| compound | case | method | remark | result |
|---|---|---|---|---|
| a bilayer of H-WSTe (S-W-Te from the bottom) on WSe2 sliding from AbA BaB to AbA CbC stacking | sites lettered from the bottom, anions in capitals, strained to a common lattice | r²SCAN+rVV10 | not checked against measurements | interlayer binding energy (BE) for the stacking sequence AbA BaB 21.84 meV/Å^2; activation energy for sliding away from AbA BaB stacking 20.75 meV per unit cell; sliding barrier per unit area Eb/A from AbA BaB stacking 2.166 meV/Å^2; lateral sliding barrier from the AbA CbC-stacked structure 7.67 meV per unit cell; ideal interlayer shear strength for sliding from AbA BaB stacking 484 MPa |
| MoS2/WS2/MoS2 trilayer with AbA CaC AbA stacking | stacking listed bottom to top, anions in uppercase, layers strained to a common in-plane lattice constant | DFT (LDA) | not checked against measurements; the LDA lacks long-range dispersion | binding energy per interface between layers 12.39 meV/Å^2 |
| 5-layer stack of MoS2 in AbA CaC BcB AbA BaB stacking | site letters run upward through the stack, cations lowercase and anions uppercase | DFT (LDA) | not checked against measurements; the LDA lacks long-range dispersion | binding energy per interface between layers 12.66 meV/Å^2 |
| bilayer of MoSSe (S-Mo-Se from the bottom) sliding from AbA BaB to AbA CbC stacking | site letters run upward through the stack, cations lowercase and anions uppercase | optB86b-vdW | not checked against measurements; sensitive to the choice of valence shells | interlayer binding energy (BE) for the stacking sequence AbA BaB 25.34 meV/Å^2; activation energy for sliding away from AbA BaB stacking 23.85 meV per unit cell; sliding barrier per unit area Eb/A from AbA BaB stacking 2.647 meV/Å^2; lateral sliding barrier from the AbA CbC-stacked structure 5.25 meV per unit cell; ideal interlayer shear strength for sliding from AbA BaB stacking 582 MPa |
| HfSe2 monolayer on a polar CuInP2Se6 monolayer | √3×√3 HfSe2 on the Cu side of the 1×1 polar layer, rotated 30°, polar layer strained to match and polarized toward the interface | rev-vdW-DF2 | not checked against measurements | interlayer binding energy 19.44 meV/Å^2; interlayer distance between facing atomic planes 3.120 Å; change in electrostatic potential from the vacuum below to the vacuum above 0.219 V |
| a bilayer of GaSe-type In2SSe (Se-In-In-S from the bottom) on InSe sliding from AbbA BaaB to AbbA CbbC stacking | sites lettered from the bottom, anions in capitals, strained to a common lattice | DFT (LDA) | not checked against measurements; the LDA lacks long-range dispersion | interlayer binding energy (in AbbA CbbC stacking) 10.21 meV/Å² |
| SnSe2 bilayer with antiparallel layers shifting laterally from AbC AcB to AbC BaC stacking order | biaxial strain ε = +2%, site order: bottom to top, uppercase = anion | rev-vdW-DF2 | not checked against measurements; sensitive to the choice of valence shells | interlayer binding energy 19.20 meV/Å^2; sliding barrier ΔE 31.48 meV per unit cell; areal sliding energy barrier 2.371 meV/Å^2; τ_max for interlayer sliding 526 MPa |
| a 5-layer stack of GaSe in AbbA BccB AbbA BccB AbbA stacking | sites lettered from the bottom, anions in capitals | r²SCAN+rVV10 | not checked against measurements | binding energy per interface between layers 15.05 meV/Å^2; potential step (top vacuum minus bottom vacuum) 0.0 mV; out-of-plane polarization P_2D (positive upward) 0.000 pC/m |
| bilayer α-In2Se3 (tetrahedral sides facing away from each other) sliding from AbBcA BaCcB to AbBcA CbAaC stacking | biaxial strain ε = +1%, site order: bottom to top, uppercase = anion | DFT (LDA) | not checked against measurements; the LDA lacks long-range dispersion | interlayer binding energy 11.83 meV/Å^2 |
| 5-layer stack of BN in Ab Bc Ab Ba Cb stacking | site letters run upward through the stack, cations lowercase and anions uppercase | DFT (LDA) | not checked against measurements; the LDA lacks long-range dispersion | binding energy per interface between layers 10.22 meV/Å^2 |
| stack of α-In2Se3-type In2S3 (fourfold side down), α-In2Se3-type In2S3 (fourfold side up) and α-In2Se3-type In2S3 (fourfold side up) (bottom to top) in AbBcA BaCcB CbAaC stacking | site letters run upward through the stack, cations lowercase and anions uppercase | DFT (LDA) | not checked against measurements; rough, as the gap is nearly or fully closed; the LDA lacks long-range dispersion | binding energy per interface between layers 10.09 meV/Å^2 |
| MoSe2 (4 layers, stacking order AbA BcB CaC AcA) | site letters run upward through the stack, cations lowercase and anions uppercase | DFT (LDA) | not checked against measurements; the LDA lacks long-range dispersion | binding energy per interface between layers 13.14 meV/Å^2 |
| parallel bilayer of SnS2 sliding from AbC AbC to AbC BcA stacking | site letters run upward through the stack, cations lowercase and anions uppercase | rev-vdW-DF2 | not checked against measurements; sensitive to the choice of valence shells | interlayer binding energy (in AbC AbC stacking) 17.22 meV/Å²; sliding barrier (out of AbC AbC stacking) 26.06 meV per unit cell; sliding barrier per area (out of AbC AbC stacking) 2.227 meV/Å²; sliding barrier (out of AbC BcA stacking) 9.99 meV per unit cell; peak interlayer shear stress (out of AbC AbC stacking) 467 MPa |
| MoS2 monolayer on a polar CuInP2S6 monolayer | MoS2 (2×2) on the copper side of the polar monolayer (1×1), the latter strained to match and polarized toward the interface | optB86b-vdW | not checked against measurements | interlayer binding energy 21.00 meV/Å^2; interlayer distance between facing atomic planes 3.240 Å; change in electrostatic potential from the vacuum below to the vacuum above 0.369 V |
| a 5-layer stack of WS2 in AbA CaC AcA CaC AbA stacking | sites lettered from the bottom, anions in capitals | r²SCAN+rVV10 | not checked against measurements | binding energy per interface between layers 22.52 meV/Å^2; potential step (top vacuum minus bottom vacuum) 0.0 mV; out-of-plane polarization P_2D (positive upward) 0.000 pC/m |
| MoS2 monolayer on a polar CuBiP2S6 monolayer | 2×2 on 1×1 supercell, polar layer strained to match, polarization pointing away from MoS2, which sits on the Cu-free side | optB86b-vdW | not checked against measurements | interlayer binding energy 19.82 meV/Å^2; interlayer distance between facing atomic planes 3.240 Å; change in electrostatic potential from the vacuum below to the vacuum above -0.342 V |
| an antiparallel bilayer of InSe sliding from AbbA BaaB to AbbA CbbC stacking | sites lettered from the bottom, anions in capitals | DFT (LDA) | not checked against measurements; the LDA lacks long-range dispersion | interlayer binding energy (in AbbA CbbC stacking) 10.45 meV/Å² |
| AbA CaC AcA CbC BcB polytype of 5-layer WSe2 | site letters run upward through the stack, cations lowercase and anions uppercase | r²SCAN+rVV10 | not checked against measurements | binding energy per interface between layers 22.21 meV/Å^2; potential step (top vacuum minus bottom vacuum) -0.7 mV; out-of-plane polarization P_2D (positive upward) -0.006 pC/m |
| WS2 monolayer supported on a polar α-In2Se3-like Ga2S3 monolayer | 2×2 on √3×√3 R30°, polar layer lattice-matched by strain and polarized toward WS2, contact on its tetrahedral side | rev-vdW-DF2 | not checked against measurements | interlayer binding energy 15.27 meV/Å^2; interlayer distance between facing atomic planes 3.370 Å; change in electrostatic potential from the vacuum below to the vacuum above 1.306 V |
| bilayer of MoSSe (S-Mo-Se from the bottom) on MoSe2 sliding from AbA BcB to AbA CaC stacking | stacking listed bottom to top, anions in uppercase, layers strained to a common in-plane lattice constant | optB86b-vdW | not checked against measurements; sensitive to the choice of valence shells | interlayer binding energy (in AbA BcB stacking) 25.56 meV/Å²; sliding barrier (out of AbA BcB stacking) 20.57 meV per unit cell; sliding barrier per area (out of AbA BcB stacking) 2.240 meV/Å²; activation energy for sliding away from AbA CaC stacking 13.55 meV per unit cell; peak interlayer shear stress (out of AbA BcB stacking) 576 MPa |
| monolayer SnSe2 on a polar monolayer of α-In2Se3-type Ga2Se3 | 1×1 on 1×1 cells, the polar layer strained to fit, the polar layer's dipole away from SnSe2, which lies on its sixfold side | rev-vdW-DF2 | not checked against measurements | interlayer binding energy 18.61 meV/Å^2; interlayer distance between facing atomic planes 2.940 Å |
| parallel bilayer of MoSe2 on WSe2 sliding from AbA BcB to AbA CaC stacking | stacking listed bottom to top, anions in uppercase, layers strained to a common in-plane lattice constant | optB86b-vdW | not checked against measurements; sensitive to the choice of valence shells | interlayer binding energy (in AbA BcB stacking) 24.77 meV/Å²; sliding barrier (out of AbA BcB stacking) 16.83 meV per unit cell; sliding barrier per area (out of AbA BcB stacking) 1.791 meV/Å²; activation energy for sliding away from AbA CaC stacking 15.74 meV per unit cell; peak interlayer shear stress (out of AbA BcB stacking) 474 MPa |